Computed values

| Formula | Symmetry | Case | Theory | Result |
|---|---|---|---|---|
| rhombohedral Hf₂PdAl₃ | R3̄m, #166 | fixed Hf₂NiAl₃ cell | DFT-HSE06 | electronic DOS in a window of about ±0.2 eV centered on the Fermi energy 0.485 states/eV per atom |
| hexagonal Na₂Ba | P6₃/mmc, #194 | - | DFT-PBEsol | electronic DOS in a window of about ±0.4 eV centered on the Fermi energy 0.822 states/eV per atom; G_Hill 6.03 GPa; Young's modulus (Voigt–Reuss–Hill average) 14.81 GPa; elastic stiffness c11 17.56 GPa; elastic stiffness c12 5.94 GPa; elastic stiffness c13 4.21 GPa |